Computed values

Ba₂IrO₄ [#139], Rb_Ba defect, 1 in every 10 substituted
functional: MS-PBEl
remark: doubtful: it includes the strain energy of another functional's geometry
substitution energy: 2.97 eV

half-Heusler TaCoSn [F-43m], Ti substituting for Ta, 1 in 8
functional: DFT (r2SCAN)
substitution energy: 0.01 eV

L10 AuCu [#123], Pt_Cu defect, 1 in every 16 substituted
functional: DFT-PBEsol
substitution energy: 0.17 eV

Sr3Cu2Ga7 [C2/m], Mn substituting for Cu, 1 in 6
functional: PET-OMat-S (machine-learned potential)
substitution energy: 0.48 eV

AsSbSnZn [#9], In_Sn defect, 1 in every 8 substituted
functional: PET-OMAD-S+D3(BJ) (machine-learned potential)
substitution energy: 0.13 eV

CrHf₂Si₂ [#127], W_Cr defect, 1 in every 6 substituted
functional: N12
substitution energy: -0.27 eV

Cu₂La₂O₅ [#84], Hf_La defect, 1 in every 8 substituted
functional: DFT-PBEsol
substitution energy: 0.01 eV

F₆MgPb [#148], Sn_Pb defect, 1 in every 4 substituted
functional: r2SCAN+rVV10
substitution energy: -3.30 eV

Ge6Si3C [I-4m2], N substituting for C, 1 in 5
functional: SevenNet-l3i5 (machine-learned potential)
substitution energy: -0.69 eV

alpha-Co [#194], Ca_Co defect, 1 in every 36 substituted
functional: DFT (r2SCAN)
substitution energy: 3.16 eV

Cu₂O₄ScY [#164], Ag_Cu defect, 1 in every 8 substituted
functional: DFT (r2SCAN)
remark: doubtful: it includes the strain energy of another functional's geometry
substitution energy: 0.52 eV

A15 Mo3Ge [Pm-3n], Nb substituting for Mo, 1 in 24
functional: DFT (r2SCAN)
substitution energy: -0.57 eV

MoP₂ [#36], Zr_Mo defect, 1 in every 12 substituted
functional: DFT-PBEsol
substitution energy: -0.23 eV

AgAlS2 [Pna21], Se substituting for S (site 2 of 2), 1 in 16
functional: optB88-vdW
remark: doubtful: it includes the strain energy of another functional's geometry
substitution energy: 0.64 eV

Al₃La₉N₂ [#164], Cd_Al defect (site 2 of 2), 1 in every 6 substituted
functional: DFT-PBEsol
substitution energy: 0.12 eV

Fe₄Mn [#166], Zn_Mn defect, 1 in every 7 substituted
functional: DFT-PBEsol
substitution energy: 0.03 eV

S₃Sc₂Zr [#194], Hf_Zr defect, 1 in every 6 substituted
functional: r2SCAN+SOC
remark: doubtful: it includes the strain energy of another functional's geometry
substitution energy: 0.55 eV

Sb₂SiV₄ [#15], Ge_Si defect, 1 in every 4 substituted
functional: DFT-PBEsol
substitution energy: 1.02 eV

AlLiO₄Zn₂ [#121], Si_Al defect, 1 in every 5 substituted
functional: r2SCAN+rVV10
remark: doubtful
substitution energy: 1.61 eV

PdAgSn4 [P4/mmm], Pb substituting for Sn, 1 in 16
functional: DFT-PBEsol
substitution energy: 0.29 eV

In3Al5PAs7 [Cm], Ge substituting for Al (site 2 of 5), 1 in 15
functional: DFT (r2SCAN)
substitution energy: 1.99 eV

Ta2WSe2Te4 [P3m1], As substituting for Se (site 1 of 2), 1 in 8
functional: MACE-MPA-0 (machine-learned potential)
remark: doubtful: it includes the strain energy of another functional's geometry
substitution energy: 1.27 eV

Ba2CaYTe4 [P2/m], La substituting for Y, 1 in 4
functional: MACE-MPA-0 (machine-learned potential)
substitution energy: -0.49 eV

chalcopyrite As₂CdGe, Sn_Cd defect, 1 in every 8 substituted
functional: DFT (r2SCAN)
remark: doubtful
substitution energy: 1.45 eV